First-principles data

crystal	symmetry	system	method	remark	result
monoclinic HfO2	P21/c	Mg on Hf's site next to S on O's site, charge -1, spin 1/2, on the O site with 3 Hf at a mean 2.08 Å, about C1 symmetry, nucleus: O with 4 Hf at 2.14 to 2.23 Å, 2.9 Å from the atom with the most spin	r²SCAN on HSE06 geometries	this charge is never the stable one	¹⁷O NQCC -0.60 MHz; integrated spin magnetization in the atom's Voronoi volume 0.035 electrons
θ-aluminium oxide	-	silicon substituting for aluminum next to an interstitial hydrogen atom, charge +1, spin 1/2, on the Al site with 4 O at a mean 1.77 Å, about C1 symmetry, nucleus: O with 1 Si at 1.66 Å and 2 Al at 1.91 to 1.96 Å, 2.16 Å from the atom with the most spin	r²SCAN on HSE06 geometries	this charge is never the stable one; the sign means little, as η is near 1	¹⁷O NQCC -3.86 MHz
monoclinic zirconium oxide	-	lanthanum substituting for zirconium next to an oxygen vacancy defect, charge 0, spin 1/2, on the O site with 3 Zr at a mean 2.09 Å, about C1 symmetry, nucleus: O with 4 Zr at 2.15 to 2.33 Å, 2.15 Å from the atom with the most spin	r²SCAN on HSE06 geometries	-	¹⁷O NQCC 0.53 MHz; integrated spin magnetization in the atom's Voronoi volume 0.076 electrons
hafnium zirconate	Pc, No. 7	tantalum substituting for hafnium next to yttrium substituting for zirconium, polar orthorhombic phase, Hf and Zr in alternate (001) planes, charge -1, spin 1/2, about C1 symmetry, nucleus: O with 1 Hf at 2.09 Å, 2 Zr at 2.17 to 2.21 Å and 1 Ta at 2.27 Å, 2.27 Å from the atom with the most spin	r²SCAN on HSE06 geometries	-	¹⁷O NQCC -0.77 MHz; integrated spin magnetization in the atom's Voronoi volume 0.036 electrons
cubic magnesium monoxide	Fm-3m, No. 225	fluorine substituting for oxygen next to gallium substituting for magnesium, charge +1, spin 1/2, about C4v symmetry, nucleus: O with 6 Mg at 2.07 to 2.11 Å, 4.66 Å from the atom with the most spin, mean of 4 alike	r²SCAN on HSE06 geometries	this charge is never the stable one	¹⁷O NQCC 0.12 MHz; integrated spin magnetization in the atom's Voronoi volume 0.003 electrons